Se (P3121), Bi substituting for Se, under -2.25% of biaxial strain in the (0001) plane, 1 in 27
functional: LDA
computed energy gap between occupied and unoccupied states: 0.000 eV